Calculated properties

## S1 Te5 (space group No. 1)
rVV10 results
remark: doubtful: the cell and its end members may not have kept one structure
ΔE_mix vs. P3221 S and P3221 Te: 18.06 meV/atom

## S1 Te1 (space group No. 5)
RPA@r²SCAN results
remark: doubtful: the cell and its end members may not have kept one structure
ΔE_mix vs. P3221 S and P3221 Te: 12.15 meV/atom